DFT results

gaseous CHClBr2⁺, doublet, rearranged, cation of: dibromochloromethane / ωB97X-D3(BJ) / C-H distance 1.085 Å / C-Cl distance 1.694 Å / shortest C-Br distance 1.941 Å